DFT results

r2SCAN on HSE06 geometries predicts that a F–Fe defect pair (FO–FeGa) in monoclinic gallium oxide (charge +1, spin 5/2, on the O site with 3 Ga at a mean 1.91 Å and the Ga site with 6 O at a mean 2.00 Å, about C1 symmetry, nucleus: O with 3 Ga at 1.87 to 2.14 Å and 1 Fe at 2.02 Å, 2.02 Å from the atom with the most spin) (remark: in a test radical the isotropic part was over 25% off the all-electron value) has a Fermi contact hyperfine coupling a_iso of ¹⁷O of -11.7 MHz and an A_dip(¹⁷O) (A∥ = A_iso + 2A_dip) of -2.95 MHz.

HSE06 predicts that a Rh-for-Ti substitution (RhTi) in tetragonal strontium titanate (charge 0, spin 1/2, about C1 symmetry, nucleus: O with 2 Ti at 1.88 to 2.03 Å and 2 Sr at 2.65 to 2.69 Å, 4.25 Å from the atom with the most spin) (remark: some of the distortion may be the host's own) has a Fermi contact hyperfine coupling a_iso of ¹⁷O of -1.17 MHz, an A_dip(¹⁷O) (A∥ = A_iso + 2A_dip) of -1.49 MHz, a ¹⁷O nuclear quadrupole coupling e²Qq/h of -1.07 MHz, an asymmetry of the EFG tensor of 0.03, a ∫(ρ↑ − ρ↓) dV over the atom's Voronoi cell of 0.008 electrons and a l = 1 component of the spin population in the atom's PAW sphere of 0.007 electrons.